DFT results

Calculations on a N monovacancy (V_N) in β-Si3N4 (N site with Si coordination number 3 and average bond distance 1.74 Å, supercell moment 1 μB for charge 0, 0 μB for charge -1, metastable atomic arrangement for charge 0) with r2SCAN meta-GGA (remark: this method missed its lab check) yield a (0/−) CTL above the VBM of 2.44 eV and a (0/−) CTL below the CBM of 2.55 eV.
Calculations on Zn substituting for La (Zn_La) in hexagonal La2O3 (M_tot = 2 μ_B at q = +1, M_tot = 1 μ_B at q = 0) with HISS (remark: the same atoms are lower as another defect; the host itself traps this carrier about as well; this method missed its lab check) yield a (+/0) CTL above the VBM of 1.20 eV and a (+/0) CTL below the CBM of 4.69 eV.
Calculations on the S monovacancy in 2% biaxially tensile-strained freestanding single-layer 2H-WS2 with HSE06 hybrid DFT (remark: such values missed their lab check) yield a (0/−) CTL above the VBM of 1.75 eV, a (0/−) CTL below the CBM of 0.13 eV and a position of the 0/-1 defect transition level relative to E_vac of -4.28 eV.
With r2SCAN+rVV10 with HSE06 band edges + a polaron self-interaction correction, we obtain for Sn substituting for Sb (Sn_Sb) in zinc-blende AlSb (remark: spin-orbit coupling matters here, and is left out; may be too deep; this method missed its lab check) a (0/−) CTL above the VBM of 0.28 eV and a (0/−) CTL below the CBM of 1.48 eV.
With HSE06 hybrid DFT, we obtain for the P–O complex (P_C–O_C) in 4H-SiC (P63mc, hexagonal) (energetically preferred configuration in each charge state) (remark: the pair may not be bound; its two charges lie on unlike sites or axes; not checked against measurements) a (3+/+) CTL above the VBM of 1.26 eV, a dε(+3/+1)/dP, referenced to the VBM of 5 meV/GPa and a linear pressure coefficient of E_CBM − ε(+3/+1) of -3 meV/GPa.
Calculations on Si substituting for O (Si_O) in sapphire (Al2O3) with r2SCAN with HSE06 band edges (remark: the host's gap may be too narrow) yield a (+/0) CTL above the VBM of 5.05 eV, a (+/0) CTL below the CBM of 3.06 eV, a (0/−) CTL above the VBM of 5.62 eV, a (0/−) CTL below the CBM of 2.49 eV, a (−/2−) CTL above the VBM of 6.78 eV and a (−/2−) CTL below the CBM of 1.33 eV.
Calculations on free-standing 2H-WSe2 monolayer with F at the Se site with HSE06 hybrid DFT (remark: a charge is only barely stable; such values missed their lab check) yield a (0/−) CTL above the VBM of 1.98 eV, a (0/−) CTL below the CBM of 0.10 eV and a position of the 0/-1 defect transition level relative to E_vac of -3.49 eV.
With r2SCAN with HSE06 band edges, we obtain for P substituting for Hf (P_Hf) in HfZrO4 (P-1, triclinic) (ordered alloy) (remark: the host's gap may be too narrow; this method missed its lab check) a (+/−) CTL above the VBM of 3.16 eV and a (+/−) CTL below the CBM of 2.21 eV.